Calculated properties

When neutral Cu at an interstitial site (Cuᵢ) in trigonal Ba₃NiSb₂O₉ [No. 164] (30-atom simulation cell, with respect to the elemental phases) is calculated with WC (remark: doubtful: it includes the strain energy of another functional's geometry), the defect formation enthalpy ΔHf is 2.96 eV. We ran MVS on a neutral Mn vacancy (V_Mn) in tetragonal Ti₃MnRh₂ [No. 123] (24-atom simulation cell) and found that its near-Fermi-level density of states (DOS, window half-width ≈ 0.4 eV) is 0.710 states/eV per atom. We ran PBEsol on rhombohedral Ga₃Al₄P₆Sb [No. 160] and found that its near-Fermi-level density of states (DOS, window half-width ≈ 0.4 eV) is 0.072 states/eV per atom. We ran r2SCAN on a neutral In-on-Se antisite (next to 2 Cr and 2 In) in CrIn2Se4 [Imma] (28-atom cell) and found that its mean outward relaxation of the nearest neighbours around the defect is 0.136 Å and its largest atomic shift in the host crystal is 0.260 Å. When the (111) surface of cubic Zr₂Ir₆B [No. 225] (t_film = 4.6 Å) is calculated with r2SCAN+SOC, the E_vac − EF is 4.92 eV. When orthorhombic Ba₂HgIn [No. 71] is calculated with MACE-MPA-0 (machine-learned potential), the V/N is 38.0 Å^3/atom. When In replacing Mg (In_Mg) (site 5 of 5) in hexagonal Mg₁₅Y [No. 187] (site fraction 1/30) is calculated with r2SCAN, the near-Fermi-level density of states (DOS, window half-width ≈ 0.4 eV) is 0.448 states/eV per atom. We ran vdW-DF-cx on the (11-20) surface of Al3BN2P2 [P3m1] (4.9 Å film) and found that its E_vac − E_CBM is 3.90 eV. We ran LDA on trigonal Si₁₀C₉Br [No. 156] (middle pair) and found that its theoretical largest spacing between adjacent energy levels near the Fermi level is 0.766 eV and its theoretical E_LUMO − E_HOMO is 0.201 eV. When orthorhombic Bi₄SO₃Te₂ [No. 21] is calculated with SevenNet-l3i5 (machine-learned potential) (remark: doubtful: the cell and its end members may not have kept one structure), the formation energy referenced to the I4/mmm phases of Bi₂O₂Te and Bi₂S₂Te is 66.62 meV atom⁻¹. We ran HSE06 on a neutral Sr vacancy (V_Sr) (site 2 of 2) in trigonal Sr₃Al₂SnO₉ [No. 164] (45-atom simulation cell) and found that its near-Fermi-level density of states (DOS, window half-width ≈ 0.4 eV) is 0.483 states/eV per atom. We ran r2SCAN on the (101) surface of tetragonal Y₃ScAg₂ [No. 123] (t_film = 10.2 Å) and found that its surface energy per unit area is 1.19 J/m². When the (010) surface of monoclinic ordered AlAs₀.₆Sb₀.₄ [No. 8] (t_film = 4.2 Å) is calculated with HSE06, the theoretical direct band gap is 2.485 eV. When Ca4La3YIr4Zn4 [C2] is calculated with PBEsol, the heat of formation is -0.44 eV/atom. We ran HSE06 on Hf3ZrN [Pm-3m] and found that its near-Fermi-level density of states (DOS, window half-width ≈ 0.4 eV) is 0.709 states/eV per atom, its polycrystalline shear modulus in the Voigt-Reuss-Hill approximation is 81.46 GPa, its VRH Young's modulus is 205.9 GPa, its C11 is 226.1 GPa, its C12 is 104.6 GPa and its C44 is 99.14 GPa. We ran HSE12 on the (110) surface of Sc3MoN4 [P2/c] (7.9 Å film) and found that its E_vac − E_CBM is 2.14 eV. We ran PET-OMat-S (machine-learned potential) on vanadium replacing Ga in tetragonal digallium pentatelluride [No. 87] (site fraction 1/8) and found that its energy of substitution is 1.09 eV. We ran r2SCAN on Ru replacing Mn (Ru_Mn) in monoclinic Rb₂NaMnO₄ [No. 11] (site fraction 1/4) and found that its net spin magnetic moment per cell is 7 μ_B and its highest spin magnetic moment among all atomic sites is 1.550 μ_B. We ran PBEsol on the (101) surface of Mg2Pd3Zn [P4/mmm] (11.4 Å film) and found that its E_vac − EF is 3.81 eV. When the (101̄0) surface of hexagonal LaCoZn [No. 189] (t_film = 6.1 Å) is calculated with PBEsol, the E_vac − EF is 2.76 eV. We ran r2SCAN on a neutral Pb-on-Se antisite in Pb3SnS3Se [R3m] (32-atom cell) (remark: doubtful: the moment doesn't fit the electron count, so bands are partly filled on this k-mesh) and found that its net spin magnetic moment per cell is 1.778 μ_B and its highest spin magnetic moment among all atomic sites is 0.475 μ_B. We ran HLE16 on Li3Hg2In3Se6S2 [P1] and found that its effective mass of electrons is 0.31 m₀. When neutral Mn on the Ti site (Mn_Ti) in cubic TiMnCoSn [No. 216] (32-atom simulation cell, with respect to the elemental phases) is calculated with r2SCAN (remark: doubtful: the cells may be in different spin or electronic states, so their differences needn't come from the stated change), the defect formation enthalpy ΔHf is 1.15 eV. We ran PBEsol on the (010) surface of orthorhombic Mn₃Ru₂CoAs₃ [No. 38] (t_film = 16.5 Å) and found that its near-Fermi-level density of states (DOS, window half-width ≈ 0.2 eV) is 0.698 states/eV per atom, its spin polarization near the Fermi level is -25.79 % and its highest spin magnetic moment among all atomic sites is 3.592 μ_B. We ran r2SCAN on In replacing Au (In_Au) (6-fold site) in rhombohedral Ni₃Au₃Te₈ [No. 166] (site fraction 1/6) and found that its near-Fermi-level density of states (DOS, window half-width ≈ 0.4 eV) is 0.576 states/eV per atom. We ran PBEsol on a neutral W-on-As antisite (next to 3 Mo and 1 P) in WMo3P6As2 [Cm] (36-atom cell, from the pure elements) and found that its defect formation enthalpy ΔHf is 3.52 eV. When YSc3Ge8 [C222] is calculated with MACE-MPA-0 (machine-learned potential), the heat of formation is -0.37 eV/atom. We ran r2SCAN on a neutral As vacancy (V_As) in monoclinic NaSeAsS [No. 9] (32-atom simulation cell) and found that its net spin magnetic moment per cell is 1 μ_B and its highest spin magnetic moment among all atomic sites is 0.257 μ_B. When rhombohedral Sc₄IrCo₂ [No. 166] is calculated with vdW-DF2, the near-Fermi-level density of states (DOS, window half-width ≈ 0.4 eV) is 0.655 states/eV per atom. We ran r2SCAN on Ge6Si9Sb [P1] (close pair) (remark: doubtful: the reference from which the result counts may be unsound) and found that its E_int of the pair (< 0 for attraction) is 0.342 eV. We ran HSE06 on Si substituting for Ge in YNi2GeP [I4mm] (1 in 5) and found that its energy of substitution is -0.46 eV. We ran HSE06 on rhombohedral CaHgI₂ [No. 166] and found that its theoretical direct band gap is 4.334 eV.